According to r²SCAN+rVV10, the reaction Al-O + H2 → Al-H + H-O of one molecule with one Al-O bond in amorphous Al3O3N (at one 1.76 Å bond picked as typical, with the attacked Al bonded to 2 O and 2 N, and the leaving O to 3 Al at angles of 93° and 137° to the bond, before the molecule comes) (remark: a learned potential made the glass) has a Bader charge of the attacked Al of 2.43 e and a Bader charge of the leaving O of -1.68 e.